DFT results

Formula & Space group & Functional & Remark & Density of electronic states g(E) within roughly 0.2 eV on either side of the Fermi level [states/eV per atom] \\
\hline
AgV7 & #139 & PBEsol & doubtful: the average over energy may be far from the value at the Fermi level itself, and can even change the other way & 1.064 \\